Calculated properties

gaseous Hhfac (name: hexafluoroacetylacetone (enol)) was studied in G0W0@ωB97X-D3(BJ)//ωB97X-D3(BJ) (remark: not checked against measurements), where its IE of occupied level 21, numbered from the top with degenerate levels merged equals 33.4 eV, its IE of occupied level 22, numbered from the top with degenerate levels merged equals 34.5 eV and its IE of occupied level 23, numbered from the top with degenerate levels merged equals 38.7 eV.